NaCaLaF6 (P3) / vdW-DF / calculated smallest direct gap: 6.302 eV
cubic Fe2Co (Fd-3m) / HSE06 hybrid DFT / DOS within ~0.2 eV of EF: 0.320 states/eV per atom / electron spin polarization in an energy window around EF: -39.51 % / largest on-site spin moment: 3.006 μB
TiNi2Si2 (I4/mmm) / r2SCAN meta-GGA / formation enthalpy: -0.65 eV per atom
tetragonal CuBS2 (I-42d), +4.5% [001] uniaxial strain, lateral dimensions fixed / PET-MAD-S 1.6+D3(BJ) (machine-learned potential) / elastic strain energy: 14.61 meV/atom / uniaxial stress (tension positive): 7.199 GPa
trigonal AuPt2 (P-3m1) / r2SCAN meta-GGA / atomic volume: 16.0 Å³ per atom
MgSc2Pd3 (P4/mmm), +2.4% uniaxial strain along [110] / TPSS / calculated energy band gap: 0.00 eV
rhombohedral Ti3Mg2 (R-3m), biaxially strained by -1.6% in the (0001) plane / LDA (VWN) / DOS within ~0.2 eV of EF: 1.559 states/eV per atom / electron spin polarization in an energy window around EF: 3.52 % / largest on-site spin moment: 0.564 μB
cubic SrZn2Y (Fm-3m) / DFT (PBEsol) / single-crystal elastic constant C44: 32.69 GPa / directionally averaged bare plasma frequency: 4.280 eV / orientation-averaged ρλ product: 14.48 10⁻¹⁶ Ω m² / ν (Hill average): 0.252 / longitudinal wave velocity of the polycrystalline aggregate: 3.956 km/s / speed of sound (shear waves, polycrystal): 2.278 km/s
PtAlO2 (R-3m) / BEEF-vdW / formation enthalpy: -2.02 eV per atom
MoN2 (P63/mmc), +1.2% uniaxial strain along [11-20] / PET-OMAD-S (machine-learned potential) / elastic strain energy: 1.574 meV/atom / uniaxial stress (tension positive): 4.570 GPa
tetragonal ScPtCo2 (P4/mmm), pressurized to 10 GPa / HSE06 hybrid DFT / atomic volume: 13.7 Å³ per atom
tetragonal ordered ZnS0.8Te0.2 (I-4m2) / SevenNet-0 (machine-learned potential) / formation enthalpy: -0.71 eV per atom